First-principles data

* N at a Σ3(110) twist GB in bcc W, solute coverage of one atom per 0.85 nm²: r2SCAN meta-GGA (remark: only its sign was checked against measurements) free-surface minus interface segregation energy per solute atom (Rice-Wang, negative = embrittling), with the most stable site on either fracture surface -1.78 eV, segregation-induced change in ideal work of fracture per unit area, solute at its most stable site on either fracture surface -0.33 J/m2
* interfacial La in the Mo(110)/Al2O3(0001) coincidence interface (alpha polymorph of Al2O3, Al-terminated), 1 solute per 0.77 nm², 11:4 surface unit cell match, twist angle 7.1°, Al2O3 strain 2.4% and -3.9%: RPBE (remark: the same calculation in r2SCAN missed its lab check; an idealized interface, with no sites tried inside the Al2O3; the cell's two interfaces act on each other across the thin layer; a lower, rearranged form isn't counted) Rice-Wang change in work of separation per solute atom, solute on the Mo fracture surface (negative if embrittling) -1.49 eV
* Zn at the Σ13 (431)[-111] symmetric tilt grain boundary in fcc Cu, one solute atom per 0.98 nm²: DFT (PBEsol) (remark: only its sign in r2SCAN was checked against measurements) Δ(2γ_int) per solute atom in the Rice-Wang model, solute in the as-cleaved position (negative = embrittling) -0.05 eV
* Ni-for-Cu substitution at the coincidence-site-lattice interface of θ-CuAl2(001) (Al-terminated) and TaN(0001) (WC-type, Ta-terminated), 1 solute per 1.08 nm², 3:15 surface unit cell match, twist angle 15°, TaN strain 0.1% and -3.7%: RPBE (remark: the same calculation in r2SCAN missed its lab check; an idealized interface, with no sites tried inside the TaN; the conductor would break within itself first; the fracture surfaces are metastable) change in ideal work of separation per segregant atom, Rice-Wang thermodynamic model, segregant on the CuAl2 fracture surface (negative if embrittling) 0.15 eV
* Ru substituting for Co at the Σ5 (310)[001] symmetric tilt grain boundary in fluorite CoSi2, one solute atom per 0.89 nm²: RPBE (remark: not checked against measurements; the host has moments that may be an artifact; the fracture surfaces are metastable) Δ(2γ_int) per solute atom in the Rice-Wang model, solute in the as-cleaved position (negative = embrittling) 0.12 eV
* S substituting for Si at the coincidence interface of Si-terminated NiSi2(111) with Ta-terminated WC-type TaN(0001), one solute atom per 0.88 nm², matched at 7:12 surface cells, rotated by 10.9°, TaN strained by -1% and -1%: DFT (PBEsol) (remark: the same calculation in r2SCAN missed its lab check; an idealized interface, with no sites tried inside the TaN; the conductor would break within itself first) change in ideal work of separation per segregant atom, Rice-Wang thermodynamic model, segregant on the TaN fracture surface (negative if embrittling) -2.91 eV
* Al substituting for Mo at the coincidence interface of tetragonal MoSi2(110) with Ru(0001), one solute atom per 1.24 nm², matched at 7:19 surface cells, rotated by 4.2°, Ru strained by 1.6% and 1.3%: r2SCAN meta-GGA (remark: this method missed its lab check; an idealized interface, with no sites tried inside the Ru; a lower structure may exist; a lower, rearranged form isn't counted; the conductor would break within itself first) Rice-Wang change in work of separation per solute atom, solute on the Ru fracture surface (negative if embrittling) -0.54 eV, change in ideal work of separation per area, solute remaining on the Ru surface -0.07 J/m2
* Ni at the Ir(111)/TiN(111) coincidence interface with N-terminated TiN, 1 solute per 1.02 nm², 16:13 surface unit cell match, twist angle 13.9°, TiN strain 0.8% and 0.8%: RPBE (remark: the same calculation in r2SCAN missed its lab check; an idealized interface, with no sites tried inside the TiN) Rice-Wang change in work of separation per solute atom, solute on the Ir fracture surface (negative if embrittling) -0.97 eV
* magnesium substituting for cobalt at the coincidence interface between Si-terminated CoSi2(111) and β-Si3N4(0001), 1 solute per 0.49 nm², 4:1 surface unit cell match, twist angle 0°, Si3N4 strain -1.2% and -1.2%: r2SCAN meta-GGA (remark: this method missed its lab check; an idealized interface, with no sites tried inside the Si3N4; depends on the coverage, as the cell is narrow; the fracture surfaces are metastable) change in ideal work of separation per segregant atom, Rice-Wang thermodynamic model, segregant on the CoSi2 fracture surface (negative if embrittling) -0.51 eV, shift in the work of separation per unit interface area due to segregation, for cleavage leaving the solute on CoSi2 -0.17 J/m2
* Rh impurity at the bcc Mo Σ7 (321)[-111] symmetric tilt GB, solute coverage of one atom per 0.93 nm²: RPBE (remark: only its sign in r2SCAN was checked against measurements) free-surface minus interface segregation energy per solute atom (Rice-Wang, negative = embrittling), with the most stable site on either fracture surface -0.20 eV
* zinc at the coincidence-lattice interface between the (001) faces of Cu and TiN, 1 solute per 0.83 nm², 13:9 surface unit cell match, twist angle 33.7°, TiN strain 1.5% and 1.5%: DFT (PBEsol) (remark: the same calculation in r2SCAN missed its lab check; an idealized interface, with no sites tried inside the TiN) change in ideal work of separation per segregant atom, Rice-Wang thermodynamic model, segregant on the TiN fracture surface (negative if embrittling) 1.71 eV
* Zr in the symmetric tilt Σ3(111)/[1-10] GB of fcc Al, solute coverage of one atom per 0.83 nm²: r2SCAN meta-GGA (remark: only its sign was checked against measurements; may depend on the cell's size) Δ(2γ_int) per solute atom in the Rice-Wang model, solute in the as-cleaved position (negative = embrittling) 0.17 eV, change in work of separation per unit area (solute left in its as-cleaved position) 0.03 J/m2
* Zr segregated to the coincidence interface between Cu(111) and Ru(0001), solute coverage 1 atom per 0.72 nm², 13:12 coincidence cell, 16.1° rotation, Ru strained -2.7% and -2.7%: r2SCAN meta-GGA (remark: this method missed its lab check; an idealized interface, with no sites tried inside the Ru; the conductor would break within itself first) Rice-Wang change in work of separation per solute atom, solute on the Ru fracture surface (negative if embrittling) -0.09 eV, change in ideal work of separation per area, solute remaining on the Ru surface -0.02 J/m2
* V atom at the Mo/Ta coincidence interface with Mo(110) ∥ bcc Ta(110), solute coverage 1 atom per 0.63 nm², 9:8 coincidence cell, 19.5° rotation, Ta strained 1.1% and 1.1%: DFT (PBEsol) (remark: the same calculation in r2SCAN missed its lab check; an idealized interface, with no sites tried inside the Ta; an atom of the conductor has entered the other material) Rice-Wang change in work of separation per solute atom, solute on the Ta fracture surface (negative if embrittling) 1.57 eV
* Mg at the coincidence interface of Ru(0001) with N-terminated WC-type TaN(0001), one solute atom per 1.01 nm², matched at 16:13 surface cells, rotated by 13.9°, TaN strained by 2.2% and 2.2%: DFT (PBEsol) (remark: the same calculation in r2SCAN missed its lab check; an idealized interface, with no sites tried inside the TaN; the fracture surfaces are metastable) change in ideal work of separation per segregant atom, Rice-Wang thermodynamic model, segregant on the TaN fracture surface (negative if embrittling) -0.78 eV
* Zn substituting for Si at the (011) twin boundary in C54 TiSi2, one solute atom per 1.13 nm², with a the shortest axis and c the longest: DFT (PBEsol) (remark: not checked against measurements; the fracture surfaces are metastable) free-surface minus interface segregation energy per solute atom (Rice-Wang, negative = embrittling), with the most stable site on either fracture surface -1.01 eV
* Mg atom at the [1-210]-axis symmetric tilt grain boundary on the (20-21) plane of hcp Ru, solute coverage of one atom per 0.72 nm²: r2SCAN meta-GGA (remark: only its sign was checked against measurements; the host has moments that may be an artifact) Δ(2γ_int) per solute atom in the Rice-Wang model, solute in the as-cleaved position (negative = embrittling) -0.95 eV, change in work of separation per unit area (solute left in its as-cleaved position) -0.21 J/m2
* Zr solute at the Σ7(321)[-111] STGB of fcc Rh, solute coverage of one atom per 0.81 nm²: DFT (PBEsol) (remark: only its sign in r2SCAN was checked against measurements) free-surface minus interface segregation energy per solute atom (Rice-Wang, negative = embrittling), with the most stable site on either fracture surface -0.22 eV
* Ni_W at the (211) twin boundary in C11b WSi2, solute coverage of one atom per 0.85 nm²: RPBE (remark: not checked against measurements) free-surface minus interface segregation energy per solute atom (Rice-Wang, negative = embrittling), with the most stable site on either fracture surface -1.57 eV
* Rh(111)/double-layer graphene coincidence interface containing Ni, 1 solute per 0.81 nm², 13:16 surface-cell coincidence, twist 13.9°, graphene strain -1.6% and -1.6%: r2SCAN+rVV10 (remark: the same calculation in r2SCAN missed its lab check; an idealized interface, with no sites tried inside the graphene; the host has moments that may be an artifact) segregation-induced change in the ideal work of separation per solute atom left on the graphene side (Rice-Wang, negative = embrittling) 3.77 eV, work-of-separation change per unit area (solute on the graphene free surface after fracture) 0.75 J/m2
* W substituting for Ni at the Σ5 (210)[001] symmetric tilt grain boundary in CsCl-type NiAl, one solute atom per 0.73 nm²: RPBE (remark: not checked against measurements) Δ(2γ_int) per solute atom in the Rice-Wang model, solute in the as-cleaved position (negative = embrittling) 0.34 eV
* In at the coincidence interface of Mo(110) with Ti-terminated TiN(111), one solute atom per 0.98 nm², matched at 14:13 surface cells, rotated by 0.8°, TiN strained by 0.2% and -2.7%: r2SCAN meta-GGA (remark: this method missed its lab check; an idealized interface, with no sites tried inside the TiN) Rice-Wang change in work of separation per solute atom, solute on the Mo fracture surface (negative if embrittling) -1.57 eV, change in ideal work of separation per area, solute remaining on the Mo surface -0.26 J/m2
* boron at the coincidence-lattice interface of copper (111) with the tantalum-terminated (0001) face of WC-type TaN, 1 solute per 0.66 nm², 4:3 surface unit cell match, twist angle 30°, TaN strain -0.6% and -0.6%: RPBE (remark: the same calculation in r2SCAN missed its lab check; an idealized interface, with no sites tried inside the TaN; the conductor would break within itself first) Rice-Wang change in work of separation per solute atom, solute on the Cu fracture surface (negative if embrittling) 1.20 eV
* P-for-Sc substitution at the CSL interface of Al3Sc(111) and WC-type TaN(0001) (Ta-terminated), 1 solute per 0.87 nm², 1:4 surface unit cell match, twist angle 0°, TaN strain -1.6% and -1.6%: r2SCAN meta-GGA (remark: this method missed its lab check; an idealized interface, with no sites tried inside the TaN; the host has moments that may be an artifact; the conductor would break within itself first) change in ideal work of separation per segregant atom, Rice-Wang thermodynamic model, segregant on the TaN fracture surface (negative if embrittling) -1.63 eV, shift in the work of separation per unit interface area due to segregation, for cleavage leaving the solute on TaN -0.30 J/m2